According to DFT-r2SCAN, Ni4Mn3Zr2 in C2/m, No. 12 has an elongation of the equilibrium shape of 1.08, a flatness of the equilibrium shape of 1.04, a share of the equilibrium shape on its main form of face of 17 %, a mean surface energy of the equilibrium shape of 1.93 J/m², a formation energy of a 5 nm particle of -0.058 eV per atom and a sphericity of the equilibrium shape of 0.96. At the DFT-r2SCAN level, a neutral V_O center in thenardite-type cadmium orthosilicate (O-rich chemical potentials) shows a formation energy of 4.9 eV.